Calculated properties

Q: What does r²SCAN+rVV10 give for a wurtzite Al0.67Sc0.33N(0001) capacitor with short-circuited Mo(110) electrodes (8 cation planes thick, ordered alloy with zigzag chains of the rarer cation, bcc Mo strained to fit the film, abrupt single-domain model, with W in place of the metal of the electrode's first plane at its top interface, polarized toward the top interface, at the interface that the polarization points away from) (remark: not checked against measurements)?
A: The N(film)–Mo(electrode) contacts per unit interface area is 19.3 per nm², the minimum distance between N in the film and Mo in the electrode is 2.07 angstrom, the average N(film)–Mo(electrode) contact distance is 2.33 angstrom, the Al(film)–Mo(electrode) contacts per unit interface area is 13.3 per nm², the minimum distance between Al in the film and Mo in the electrode is 2.66 angstrom and the average Al(film)–Mo(electrode) contact distance is 2.92 angstrom.

Q: What does r²SCAN+rVV10 give for a shorted Al0.86B0.14N thin-film capacitor (wurtzite structure, (0001) orientation) with MoN(0001) electrodes terminated by molybdenum (8 cation planes thick, ordered alloy with zigzag chains of the rarer cation, NiAs-type MoN strained to fit the film, single domain, at the interface that the polarization points away from) (remark: not checked against measurements; the electrode is strained by up to 6.4%; an interface reacted)?
A: The N(film)–Mo(electrode) contacts per unit interface area is 23.3 per nm², the minimum distance between N in the film and Mo in the electrode is 2.17 angstrom, the average N(film)–Mo(electrode) contact distance is 2.35 angstrom, the Al(film)–Mo(electrode) contacts per unit interface area is 23.3 per nm², the minimum distance between Al in the film and Mo in the electrode is 2.70 angstrom and the average Al(film)–Mo(electrode) contact distance is 2.98 angstrom.